DFT results

[PBE] Ni3RhAl4 in Im-3m: bulk modulus = 167 GPa
[MACE-MPA-0 (machine-learned potential)] orthorhombic ordered Ta₀.₅Nb₀.₅N in Pmm2, No. 25: bulk modulus = 410 GPa